Computed values

With rev-vdW-DF2//r2SCAN+rVV10, we obtain for the reaction SiCl4(g) → SiCl3* + Cl* (dissociative adsorption) at two bonded surface atoms (bare Si and bare Si) on otherwise H-covered Si(110) (1.25 nm² cell) (remark: r2SCAN+rVV10 missed its lab check on barriers) a surface reaction barrier from the adsorbed reactant, E<sub>act</sub> of 0.35 eV, a transition-state energy relative to the separated reactants of -0.01 eV, a reverse activation barrier E<sub>a</sub>(rev) of 2.11 eV and a ΔE‡_overall, largest rise from any state to a subsequent one of 0.35 eV.
Calculations on a Ga atom (neighbours O at 1.85, 1.86, 1.88 and 1.90 Å; nearest metal Zn at 2.83 Å; 4.6 Å from the defect) at an O vacancy (charge +1; the missing O was bonded to 1 In and 2 Ga; nearest metals In at 2.1 Å, Ga at 2.1 Å, Ga at 2.8 Å, Ga at 3.2 Å and Ga at 3.3 Å) in amorphous In-Ga-Zn oxide (In:Ga:Zn = 1:3:2) with LAK on r2SCAN geometries (remark: not checked against measurements; a learned potential made the glass; it may ionize in a larger cell; the isotropic part lacks core polarization; this form is never the stable one in HSE06) yield an isotropic ⁶⁹Ga hyperfine interaction A<sub>iso</sub> of 162 MHz, a smallest-magnitude ⁶⁹Ga A-tensor principal value of 156 MHz, an intermediate-magnitude principal component of the gallium-69 hyperfine interaction of 157 MHz and a ⁶⁹Ga hyperfine principal value (largest in magnitude) of 172 MHz.
With scalar-relativistic PBE0, we obtain for the isolated neutral Cl–Zn diatomic system (ΔE = E<sub>pair</sub> − ΣE_atom, lowest electronic state identified) (remark: not checked against measurements) an interatomic potential at 1.8 Å of -1.052 eV and an interatomic potential at 2 Å of -2.123 eV.
With r2SCAN ΔSCF on r2SCAN+rVV10 geometries, we obtain for an O atom (in ClMoO2; bonded to Mo) of the adsorbed product of the step O-H* + MoO2Cl2 → O-MoO2Cl* + HCl on hydroxylated β-Ga2O3(010), with 5.8 terminal OH and 5.8 bridging OH per nm² (coverage 0.73 per nm²) (remark: its lab check passed, but had no case like this; the product may have lower forms) an O 1s binding energy (referenced to the vacuum level of the adsorbate-free surface, calibrated to one measured line) of 536.15 eV, an oxygen 1s core-electron binding energy shift (ΔCEBE) from the same level in the substrate of 0.41 eV, a ΔBE_initial(O 1s) vs. substrate peak of 1.00 eV and a ΔBE_final(O 1s) vs. substrate peak of -0.59 eV.